First-principles data

formula	case	functional	remark	result
TiSi2O6 (amorphous)	one Xe atom	transition-state theory on PBE0-D3(BJ) on r2SCAN+rVV10 geometries	not checked against measurements; a learned potential made the glass; uncertain by an order of magnitude or more; a real film may be far more permeable	decadic logarithm of the gas permeability coefficient in mol/(m s Pa), low-concentration limit, 25 °C, median of 5 model cells -60.2; decadic logarithm of the gas permeability coefficient in mol/(m s Pa), low-concentration limit, 200 °C, median of 5 model cells -43.4; decadic logarithm of the gas permeability coefficient in mol/(m s Pa), low-concentration limit, 400 °C, median of 5 model cells -34.8; decadic logarithm of the gas permeability coefficient in mol/(m s Pa), low-concentration limit, 900 °C, median of 5 model cells -26.2
SiOₓ (amorphous, x = 1.75, cell formula Si40O70)	one NH3 molecule	transition-state theory on r2SCAN on r2SCAN+rVV10 geometries	not checked against measurements; the glass is a bond-switching model; uncertain by an order of magnitude or more; a real film may be far more permeable; in some cells a lower path may be missing	decadic logarithm of the gas permeability coefficient in mol/(m s Pa), low-concentration limit, 200 °C, median of 5 model cells -24.5; decadic logarithm of the gas permeability coefficient in mol/(m s Pa), low-concentration limit, 400 °C, median of 5 model cells -22.0; decadic logarithm of the gas permeability coefficient in mol/(m s Pa), low-concentration limit, 900 °C, median of 5 model cells -19.2
LaAlO3 (amorphous)	one Ar atom, at one cell's bottleneck, in a ring of 1 Al, 4 La and 5 O atoms, centred 1.65 Å from the nearest atom of the undisturbed glass, closest contact Ar to O 2.60 Å	transition-state theory on r2SCAN+rVV10	not checked against measurements; a learned potential made the glass; bonds of the glass change; uncertain by an order of magnitude or more; a real film may be far more permeable	log10(P in mol/m/s/Pa) for the given cell, dilute-gas regime, 25 °C -58.8; log10(P in mol/m/s/Pa) for the given cell, dilute-gas regime, 200 °C -42.3; log10(P in mol/m/s/Pa) for the given cell, dilute-gas regime, 400 °C -34.0
fluorosilicate glass (SiOF) with 7 atomic percent fluorine (model composition Si36F8O68)	one Kr atom, at one cell's bottleneck, in a ring of 10 Si and 10 O atoms, centred 1.65 Å from the nearest atom of the undisturbed glass, closest contact Kr to F 2.71 Å	transition-state theory on r2SCAN+rVV10	not checked against measurements; the glass is a bond-switching model; may hold only below about 10^5 Pa; uncertain by an order of magnitude or more; a real film may be far more permeable	log10(P in mol/m/s/Pa) for the given cell, dilute-gas regime, 25 °C -37.3
borosilicate glass with an atomic ratio B:Si = 4:15 (modeled as Si30B8O72)	one HF molecule	transition-state theory on r2SCAN on r2SCAN+rVV10 geometries	not checked against measurements; the glass is a bond-switching model; uncertain by an order of magnitude or more; a real film may be far more permeable; in some cells one of the path's saddles is unconfirmed, so the barrier may be too low	decadic logarithm of the gas permeability coefficient in mol/(m s Pa), low-concentration limit, 200 °C, median of 5 model cells -17.0; decadic logarithm of the gas permeability coefficient in mol/(m s Pa), low-concentration limit, 400 °C, median of 5 model cells -16.4; decadic logarithm of the gas permeability coefficient in mol/(m s Pa), low-concentration limit, 900 °C, median of 5 model cells -15.7
amorphous ZrSiO4	one H2O molecule	transition-state theory on r2SCAN on r2SCAN+rVV10 geometries	not checked against measurements; a learned potential made the glass; may hold only below about 10^-7 Pa; for the intact gas, which may also react with the glass; uncertain by an order of magnitude or more; a real film may be far more permeable; in some cells one of the path's saddles is unconfirmed, so the barrier may be too low, or a lower path may be missing	decadic logarithm of the gas permeability coefficient in mol/(m s Pa), low-concentration limit, 25 °C, median of 5 model cells -29.9
As2Se3 (amorphous)	one H2O molecule	transition-state theory on r2SCAN on r2SCAN+rVV10 geometries	not checked against measurements; a learned potential made the glass; uncertain by an order of magnitude or more; a real film may be far more permeable; in some cells one of the path's saddles is unconfirmed, so the barrier may be too low, or a lower path may be missing	decadic logarithm of the gas permeability coefficient in mol/(m s Pa), low-concentration limit, 200 °C, median of 5 model cells -20.9; decadic logarithm of the gas permeability coefficient in mol/(m s Pa), low-concentration limit, 400 °C, median of 5 model cells -19.3
GeSe2 (amorphous)	one CH4 molecule	transition-state theory on r2SCAN+rVV10	not checked against measurements; a learned potential made the glass; uncertain by an order of magnitude or more; a real film may be far more permeable; in some cells the gas only turns or shifts at the saddle, or the barrier is only a lower bound for its path, or a lower path may be missing	decadic logarithm of the gas permeability coefficient in mol/(m s Pa), low-concentration limit, 25 °C, median of 5 model cells -30.0; decadic logarithm of the gas permeability coefficient in mol/(m s Pa), low-concentration limit, 200 °C, median of 5 model cells -24.3; decadic logarithm of the gas permeability coefficient in mol/(m s Pa), low-concentration limit, 400 °C, median of 5 model cells -21.4
MgAl2O4 (amorphous)	one H2 molecule, at one cell's bottleneck, in a ring of 2 Al, 2 Mg and 4 O atoms, centred 1.18 Å from the nearest atom of the undisturbed glass, closest contact H to Mg 1.86 Å	transition-state theory on r2SCAN+rVV10	not checked against measurements; a learned potential made the glass; bonds of the glass change; uncertain by an order of magnitude or more; a real film may be far more permeable	log10(P in mol/m/s/Pa) for the given cell, dilute-gas regime, 25 °C -42.5; log10(P in mol/m/s/Pa) for the given cell, dilute-gas regime, 200 °C -31.9; log10(P in mol/m/s/Pa) for the given cell, dilute-gas regime, 400 °C -26.6
GeS2 (amorphous)	one Ne atom	transition-state theory on PBE0-D3(BJ) on r2SCAN+rVV10 geometries	not checked against measurements; a learned potential made the glass; uncertain by an order of magnitude or more; a real film may be far more permeable; in some cells the top is approximate, as no saddle converged, or the barrier is only a lower bound for its path	decadic logarithm of the gas permeability coefficient in mol/(m s Pa), low-concentration limit, 25 °C, median of 5 model cells -18.6; decadic logarithm of the gas permeability coefficient in mol/(m s Pa), low-concentration limit, 200 °C, median of 5 model cells -16.6; decadic logarithm of the gas permeability coefficient in mol/(m s Pa), low-concentration limit, 400 °C, median of 5 model cells -15.6
amorphous La2Si2O7	one H2O molecule, at one cell's bottleneck, centred 1.57 Å from the nearest atom of the undisturbed glass, closest contact H to O 1.39 Å	transition-state theory on r2SCAN+rVV10	not checked against measurements; a learned potential made the glass; bonds of the glass change; may hold only below about 10^-4 Pa; for the intact gas, which may also react with the glass; what the saddle joins is unconfirmed; the barrier is only a lower bound for its path; a lower path may be missing; uncertain by an order of magnitude or more; a real film may be far more permeable	log10(P in mol/m/s/Pa) for the given cell, dilute-gas regime, 25 °C -29.0
Y2Si2O7 (amorphous)	one He atom, at one cell's bottleneck, in a ring of 2 Y, 2 Si and 4 O atoms, centred 1.67 Å from the nearest atom of the undisturbed glass, closest contact He to O 2.11 Å	transition-state theory on r2SCAN+rVV10	not checked against measurements; a learned potential made the glass; uncertain by an order of magnitude or more; a real film may be far more permeable	log10(P in mol/m/s/Pa) for the given cell, dilute-gas regime, 25 °C -36.3; log10(P in mol/m/s/Pa) for the given cell, dilute-gas regime, 200 °C -27.7; log10(P in mol/m/s/Pa) for the given cell, dilute-gas regime, 400 °C -23.4; log10(P in mol/m/s/Pa) for the given cell, dilute-gas regime, 900 °C -19.1
Hf2Si2O5N2 (amorphous)	one H2 molecule, at one cell's bottleneck, in a ring of 3 Hf, 2 Si, 1 N and 4 O atoms, centred 1.57 Å from the nearest atom of the undisturbed glass, closest contact H to O 1.69 Å	transition-state theory on r2SCAN+rVV10	not checked against measurements; a learned potential made the glass; bonds of the glass change; uncertain by an order of magnitude or more; a real film may be far more permeable	log10(P in mol/m/s/Pa) for the given cell, dilute-gas regime, 25 °C -44.0; log10(P in mol/m/s/Pa) for the given cell, dilute-gas regime, 200 °C -32.7; log10(P in mol/m/s/Pa) for the given cell, dilute-gas regime, 400 °C -27.0; log10(P in mol/m/s/Pa) for the given cell, dilute-gas regime, 900 °C -21.2
Ga2O3 (amorphous)	one triplet O2 molecule	transition-state theory on r2SCAN+rVV10	not checked against measurements; a learned potential made the glass; the search can miss sites where the gas takes an electron or reacts; uncertain by an order of magnitude or more; a real film may be far more permeable; in some cells the gas only turns or shifts at the saddle, or the gas is partly an ion, which semilocal DFT favours, or some of the gas's spin passes to the glass, or the barrier is only a lower bound for its path, or a lower path may be missing	decadic logarithm of the gas permeability coefficient in mol/(m s Pa), low-concentration limit, 25 °C, median of 5 model cells -68.0; decadic logarithm of the gas permeability coefficient in mol/(m s Pa), low-concentration limit, 200 °C, median of 5 model cells -48.8; decadic logarithm of the gas permeability coefficient in mol/(m s Pa), low-concentration limit, 400 °C, median of 5 model cells -39.0
Sc2O3 (amorphous)	one N2 molecule, at one cell's bottleneck, in a ring of 5 Sc and 5 O atoms, centred 1.63 Å from the nearest atom of the undisturbed glass, closest contact N to O 2.22 Å	transition-state theory on r2SCAN+rVV10	not checked against measurements; a learned potential made the glass; bonds of the glass change; for the intact gas, which may also react with the glass; a lower path may be missing; uncertain by an order of magnitude or more; a real film may be far more permeable	log10(P in mol/m/s/Pa) for the given cell, dilute-gas regime, 25 °C -94.2; log10(P in mol/m/s/Pa) for the given cell, dilute-gas regime, 200 °C -65.2; log10(P in mol/m/s/Pa) for the given cell, dilute-gas regime, 400 °C -50.4
silicon-rich amorphous SiN:H containing 13 at.% hydrogen (modeled as Si52N56H16)	one NH3 molecule, at one cell's bottleneck, in a ring of 8 Si and 7 N atoms, centred 1.47 Å from the nearest atom of the undisturbed glass, closest contact H to H 1.57 Å	transition-state theory on r2SCAN+rVV10	not checked against measurements; the glass is a bond-switching model; for the intact gas, which may also react with the glass; one of the path's saddles is unconfirmed, so the barrier may be too low; a lower path may be missing; uncertain by an order of magnitude or more; a real film may be far more permeable	log10(P in mol/m/s/Pa) for the given cell, dilute-gas regime, 200 °C -51.3; log10(P in mol/m/s/Pa) for the given cell, dilute-gas regime, 400 °C -40.8